{"compound": "wurtzite aluminum nitride", "system": "substitutional Ta on the Al site (TaAl), charge -1, spin 3/2, about Cs symmetry, nucleus: Al with 4 N at 1.86 to 1.95 Å, 2.93 Å from the atom with the most spin, mean of 2 alike", "method": "DD-PBE0 on HSE06 geometries", "remark": "sensitive to the k-mesh; the isotropic part lacks core polarization", "isotropic ²⁷Al hyperfine coupling a [MHz]": 1.98, "axial ²⁷Al hyperfine coupling b (A∥ = a + 2b) [MHz]": 2.62}
{"compound": "alpha-alumina", "system": "Zr–H defect pair (Zr_Al–H_i), charge -2, spin 1, about C3 symmetry, nucleus: Al with 1 H at 1.61 Å and 6 O at 1.88 to 2.15 Å, 3.4 Å from the atom with the most spin", "method": "DD-PBE0 on HSE06 geometries", "remark": "the isotropic part lacks core polarization", "isotropic ²⁷Al hyperfine coupling a [MHz]": -5.66, "axial ²⁷Al hyperfine coupling b (A∥ = a + 2b) [MHz]": -0.08}